| Compound | Symmetry | System | Theory | Remark | Result |
|---|---|---|---|---|---|
| InGa₂Se₂ | R3m | - | DFT (PBEsol) | - | energy of formation -0.33 eV/atom |
| ilmenite NiTiO₃ | R3̄ | - | r2SCAN meta-GGA | not the ground state | lowest optical phonon at the zone centre (negative if imaginary) 194.9 cm⁻¹ |
| Ba2NiLi | R3m | - | vdW-DF3-opt2 | - | density of states within about 0.2 eV of the Fermi level 1.026 states/eV per atom; mean Fermi velocity 2.411 10⁵ m/s |
| CaGeIn₄Se₈ | R3m | constrained to the CaGeIn₄S₈ lattice | SevenNet-0 (machine-learned potential) | doubtful: a control may not isolate what it is meant to, or may not be quite as described; without LO-TO splitting | top optical phonon 252 cm-1 |